First-principles data

[HSE] TiS (P63/mmc): heat of formation = -1.55 eV atom⁻¹; vs observed: formation enthalpy = -65 kcal/mol, or -1.41 eV/atom (298 K)
[HSE06+D3(BJ)] Pt3Se4Te4V (#156), spin-paired calculation: N(E) within ~0.4 eV of EF = 0.323 states/eV per atom